Simulation summary

According to HSE06, antifluorite diberyllium carbide has a heat of formation of -0.3 eV per atom. In experiments on it, the formation enthalpy is -28 kcal/mol (cubic).